grain boundary diffusion of B along the Σ5 (210)[001] symmetric tilt grain boundary in fcc Ir / RPBE (remark: the same calculation in r2SCAN missed its lab check) / segregation energy from its most stable site in bulk Ir (negative if bound): -1.68 eV
W(110) with a 0.5 ML p(2×1) O overlayer in threefold hollow sites, reaction MeOH → OMe* + H* (dissociative adsorption), A = 1.13 nm² per surface cell / r2SCAN+rVV10 (remark: not checked against measurements) / adsorption energy before reaction (negative if bound): -0.94 eV / reaction energy (from the separated reactants to the product): -0.73 eV / reaction energy (from the separated reactants to the product, at the best site found): -2.22 eV
Nb on Ru's site in amorphous Ru80P20, mean over sites / r²SCAN (remark: not checked against measurements; a learned potential made the glass) / substitution energy (against bulk Nb and bulk Ru): -1.25 eV
diamond cubic Si (Fd3̄m), defect pair of Cr in an interstitial position and a substitutional In dopant (Crᵢ–In_{Si}), net magnetization 4 μB (q = +1), 5 μB (q = 0) / r²SCAN (remark: such energies were too low in their lab check) / vertical emission energy if radiative (electron capture at charge +1): 0.51 eV / vertical photoionization energy (electron release from charge 0): 0.65 eV / vertical emission energy if radiative (hole capture at charge 0): 0.13 eV / vertical photoionization energy (hole release from charge +1): 0.26 eV
a-In-Zn-O (cation ratio In:Zn = 1:3), O atom (bonded to 2 In and 2 Zn at 1.98 to 2.37 Å), quenched sample no. 6, free of defects / LAK on r2SCAN geometries (remark: such values missed their lab check; a learned potential made the glass) / quadrupole coupling C_Q of ¹⁷O: -2.29 MHz
perovskite-type BaTiO₃/BaZrO₃ superlattice with (111) interfaces, 2 cation planes alternating with 2, at zero stress, P1 space group, pseudo-cubic axes ordered a ≤ b ≤ c / GGA-PBEsol (remark: not checked against measurements; functionals disagree on whether it's polar; the cell is polar, so this may be a frozen ferroelectric's response) / ionic polarization from formal charges: 8.2 μC/cm²
OH on acac-precovered Rh(211) (1.7 acac/nm²), 1.78 nm² cell, acac: acetylacetonate / r2SCAN+rVV10//rev-vdW-DF2 (remark: the same calculation in rev-vdW-DF2 missed its lab check on clean surfaces; the slab's lower magnetic state isn't used; the clean surface's cell may differ in width) / change in adsorption energy from the clean surface (positive if weaker): 0.02 eV
amorphous In-Ga-Zn oxide (In:Ga:Zn = 2:3:1), O atom (bonded to 2 In and 2 Ga; 3.03 Å from the defect) at interstitial H (charge -1; as a hydroxyl; nearest metals Ga at 2.3 Å, Ga at 2.3 Å, Ga at 2.7 Å, In at 2.8 Å and In at 2.9 Å) / HSE06 on r2SCAN geometries (remark: such values missed their lab check; a learned potential made the glass; metals trap two of the electrons, and in HSE06 such forms are almost never as stable as charge +1) / quadrupole coupling C_Q of ¹⁷O: -1.92 MHz
HfO₂/SiO₂ on s-Si₀.₇₅Ge₀.₂₅(001) (pseudomorphic to Si), Si atom (bonded to 1 O at 1.69 Å, 1 S at 2.04 Å, 1 Si at 2.31 Å and 1 Ge at 2.32 Å; bonded to the added S; 0.7 Å into the Si0.75Ge0.25 from the Si0.75Ge0.25/SiO2 interface at the channel's upper face) at a Si dangling bond (backed by one Ge, one O and one Si) with added S (charge -1; 0.2 Å into the Si0.75Ge0.25 from the Si0.75Ge0.25/SiO2 interface at the channel's upper face) in a stack / HSE06 ΔSCF (remark: atoms' shifts narrowly missed their lab check; one small model of the interface; the alloy is an ordered stand-in; the frozen core made Si's shifts 12% too large in test molecules) / core-level Si 2p binding-energy shift (relative to the mean line inside the Si0.75Ge0.25 without the defect): 0.28 eV
hydroxylated monoclinic ZrO2(001), with 7.5 bridging OH per nm², band of the bend of OH bonded to two Zr (the 2nd highest in wavenumber of 4 such; 4 modes per cell), 1.1 nm² cell / r2SCAN+rVV10 (remark: such values missed their lab check in r2SCAN+rVV10) / harmonic wavenumber (intensity-weighted mean): 697 cm-1 / harmonic wavenumber with D in place of H: 521 cm-1
HfO2 (Pca21), Mg on Hf's site next to Si on Hf's site, charge -1, spin 1/2, about C1 symmetry, nucleus: O with 1 Si at 1.75 Å and 1 Hf at 2.44 Å, with the most spin / r2SCAN on HSE06 geometries (remark: this charge is never the stable one; the electron may be partly the host's own; in a test radical the isotropic part was over 25% off the all-electron value) / isotropic ¹⁷O hyperfine coupling a: -91.6 MHz / axial ¹⁷O hyperfine coupling b (A∥ = a + 2b): -110 MHz
galena (PbS) (Fm-3m), Li on Pb's site / HSE06 / distance from the Li atom to its nearest neighbour, S (charge -1): 2.56 Å / displacement of the Li atom from the lattice site (charge -1): 0.51 Å